First-principles data

Crystal  Space group  Case  Functional  Closest Hf···Hf contact [Å]  d_min(Hf–Sc) [Å]  d_min(Hf–Al) [Å]  Closest Sc···Sc contact [Å]  d_min(Sc–Al) [Å]  Closest Al···Al contact [Å]
Al3Sc (scandium trialuminide)  Pm-3m, no. 221  randomly distributed substitutional Hf on Sc sites, defect-to-lattice-site ratio 12.0:100, corresponding to 48% of the scandium positions  PBEsol  4.05  4.04  2.86  4.05  2.86  2.86